Computed values

[r2SCAN ΔSCF] ZB gallium arsenide, nearest-neighbor Cu(Ga)–Te(As) pair, charge -1, atom: Te with 1 Cu at 2.56 Å and 3 Ga at 2.64 Å, part of the defect (remark: such values missed their lab check, which had only other elements; one k-point can split like atoms by about 0.3 eV): Te 3d BE shift referenced to the tellurium-on-arsenic defect with charge +1 = -0.76 eV, initial-state Te 3d binding-energy shift with respect to the Te_As defect with charge +1 = -0.79 eV, final-state component of the Te 3d CLS (vs. Te_As with q = +1) = 0.03 eV